Q: What does DFT (r2SCAN) give for Y₆Rh₄Zn₅Au in #38 (remark: doubtful)?
A: The enthalpy of mixing ΔH_mix from the P-62m end members Y₃Rh₂Au₃ and Y₃Rh₂Zn₃ is -4.133 meV per atom.

Q: What does MACE-MPA-0 (machine-learned potential) give for the (001) surface plane of TaNb₅Mo₆ in #71 (d_slab = 6.8 Å)?
A: The surface energy is 2.55 J m⁻².